Calculations on L21 AlCo$_{2}$Ta (under biaxial strain of +2% in the (110) plane) with WC yield a total magnetic moment per atom of 0.50 Bohr magnetons per atom. In experiments on unstrained AlCo2Ta (L2_1, Fm-3m), the saturation moment per atom is 0.375 μB.
With SevenNet-l3i5 (machine-learned potential), we obtain for intermetallic RuNiPt$_{5}$Al (space group Pmm2) an arithmetic mean of the Voigt and Reuss shear moduli of 45.93 GPa, a Young's modulus (Voigt–Reuss–Hill average) of 130.0 GPa, a ν$_{VRH}$ of 0.415, an aggregate compressional wave velocity V$_{P}$ of 4.382 km s⁻¹, a v$_{t}$ (polycrystal) of 1.670 km s⁻¹ and a θ$_{D}$ from elastic constants of 230.5 K.
With SevenNet-0 (machine-learned potential), we obtain for Cs$_{2}$TeO$_{4}$ (space group I4/mmm) (remark: doubtful: it relaxed to a cell whose proportions differ from the given one's by over 8%) a lowest zone-center optical phonon frequency (negative if imaginary) of 62.26 1/cm.
Calculations on intermetallic VIr (space group Pm-3m) with PBEsol yield an average DOS within approximately ±0.2 eV of the Fermi level of 1.503 states/eV per atom, a mean carrier speed at the Fermi energy of 3.089 10⁵ m/s, a degree of spin polarisation around E$_{F}$ of 36.83 % and a maximum spin magnetic moment on a single atom of 1.090 Bohr magnetons.
With r²SCAN+D3(BJ), we obtain for NbP6O12 (space group R-3) (-1.2% biaxial strain in the (0001) plane) an average DOS within approximately ±0.4 eV of the Fermi level of 0.269 states/eV per atom, an elastic strain energy of 1.045 meV atom⁻¹ and an avg. in-plane stress (+ = tension) of -0.576 GPa.
With r2SCAN, we obtain for CrTa$_{2}$Ge$_{3}$C$_{6}$ (space group P3m1) a bulk modulus B$_{0}$ of 181 GPa.
Calculations on Sn4Cd2STe5 (space group P3m1) (on the lattice of Sn4Ge2STe5) with PBEsol yield a calculated energy gap of 0.00 eV.
With PBEsol, we obtain for intermetallic BaCe$_{4}$Y$_{4}$ (space group I4/mmm) a lowest zone-center optical phonon frequency (negative if imaginary) of 57.14 1/cm.
With PBEsol, we obtain for the magnesium tin selenide MgSnSe$_{2}$ (space group P4/nmm) a V/N of 23.7 A^3/atom.
With r2SCAN, we obtain for stannite ZnCu$_{2}$SiS$_{4}$ (under biaxial strain of -1.6% in the (110) plane) a strain component in the direction normal to (110) of 1.301 %.
Calculations on CoCu (space group Pmma) (at 20 GPa) with PBEsol yield a bulk modulus B$_{0}$ of 290 GPa.
With HSE06, we obtain for CaZnSiGeN4 (space group I-4) (-1% biaxial strain in the (001) plane) a V/N of 11.9 A^3/atom.
With r2SCAN, we obtain for the barium manganese vanadium oxide Ba$_{2}$MnVO$_{6}$ (space group Fm-3m) (under 10 GPa) (remark: doubtful) an average DOS within approximately ±0.2 eV of the Fermi level of 0.260 states/eV per atom, a degree of spin polarisation around E$_{F}$ of -55.87 % and a maximum spin magnetic moment on a single atom of 2.507 Bohr magnetons.
Calculations on the strontium palladium silicide SrPd$_{2}$Si$_{2}$ (space group P4/nmm) with PET-MAD-S 1.6 (machine-learned potential) (remark: without LO-TO splitting) yield a maximum zone-center phonon frequency (no LO-TO splitting) of 290 1/cm.
Calculations on intermetallic Ta$_{4}$AlSn (space group I422) with PBEsol yield a c$_{33}$ of 301.0 GPa, a c$_{44}$ of 106.9 GPa, a ν$_{VRH}$ of 0.313, an aggregate compressional wave velocity V$_{P}$ of 4.657 km s⁻¹, a v$_{t}$ (polycrystal) of 2.430 km s⁻¹ and a θ$_{D}$ from elastic constants of 309.2 K.
With HSE06, we obtain for the yttrium sulfide Y$_{2}$S$_{3}$ (space group Ia-3) a calculated lowest direct bandgap of 3.182 eV. In the lab, Y2S3 (monoclinic, P21/m) shows a band gap of 2.58 eV.